DFT results

With HSE06, we obtain for Ge4 Mg1 Sr4 Zn3 (C2/m) an electronic DOS in a window of about ±0.4 eV centered on the Fermi energy of 0.149 states/eV per atom.
Calculations on MgBeZn2Se4 (I-42m) with PBEsol yield a harmonic mean of the directional hole effective masses of 0.326 m_0, a G_Hill of 27.85 GPa, a Young's modulus E in the Hill approximation of 72.85 GPa, a second-order elastic constant C11 of 91.02 GPa and a second-order elastic constant C12 of 51.63 GPa.
With PBEsol, we obtain for Co7 Nb2 (C2/m) (at 10 gigapascals) a net magnetic moment μ of 0.50 μ_B/atom.
With M06-SX, we obtain for Mg3Cd2HgTe6 (Cm) (+3% uniaxial strain along [100]) a calculated direct gap E_g,dir of 1.875 eV.
With PBEsol, we obtain for Al3 Bi7 In2 Tl2 (R3m) an electronic DOS in a window of about ±0.4 eV centered on the Fermi energy of 0.154 states/eV per atom.
Calculations on Cd3S2Te (Cm) (Cm order) with HSE06 yield a V/N of 28.5 Å^3/atom.
With TM, we obtain for Ba3SrFe2O9 (P-3m1) a largest local magnetic moment (spin contribution) of 2.250 μ_B.
Calculations on La3 Ni2 S6 (I4/mmm) with PET-MAD-S 1.6 (machine-learned potential) yield a second-order elastic constant C44 of 21.96 GPa, a Poisson's ratio (Voigt–Reuss–Hill average) of 0.325, a polycrystalline P-wave velocity of 4.764 km/s, a transverse sound velocity v_t of the polycrystalline aggregate of 2.425 km/s and an elastic Debye temperature θ_D of 289.5 K.
With WC, we obtain for Al1 As1 S2 (P2/c) (at 6 gigapascals) an electronic DOS in a window of about ±0.2 eV centered on the Fermi energy of 0.149 states/eV per atom.
Calculations on La4Au3Cu (Pmm2) with r²SCAN yield a density ρ of 9.258 g cm⁻³, a ⟨d_NN⟩ of 3.089 Å, a unit-cell parameter a of 3.989 Å, a cell parameter along the b axis of 4.761 Å, a lattice parameter c of 11.43 Å and an avg. 1NN shell distance (Au site) of 3.153 Å.
Calculations on Cr1 La1 S3 (R-3) with r²SCAN+rVV10 yield a largest local magnetic moment (spin contribution) of 2.944 μ_B.
Calculations on Li1 Na1 O6 Te1 Ti1 (R3) with r²SCAN yield a harmonic mean of the directional hole effective masses of 3.700 m_0 and a 50th-percentile optical transition energy of 8.127 eV.
With HSE06, we obtain for Hf4 Mo1 (Fmmm) a formation energy per atom of 0.20 eV per atom.
Calculations on Co1 Ni2 Pt1 Si4 (Amm2) (ordered Amm2 structure with 60% unlike-atom pairs) with optB86b-vdW yield an electronic DOS in a window of about ±0.4 eV centered on the Fermi energy of 0.394 states/eV per atom.
With HSE06, we obtain for Al1 In1 Lu1 Zr1 (P4mm) an electronic DOS in a window of about ±0.2 eV centered on the Fermi energy of 0.640 states/eV per atom and an average electron speed at the Fermi level of 4.067 10⁵ m/s.
Calculations on Fe1 Ni3 Pt4 (P4/mmm) with LAK yield a net magnetic moment μ of 0.99 μ_B/atom.